DFT results

Within RPBE//r²SCAN+rVV10, the reaction Al* + Hhfac(g) → Al(hfac)* + H* (on O) at a top Al atom (originally bonded to 3 O) on adsorbate-free amorphous Al2O3 (cell area 1.11 nm²) (remark: not checked against measurements; one patch of a glass that a learned potential made) is found to have a ΔE_rxn for the ligand-uptake step of -1.82 eV.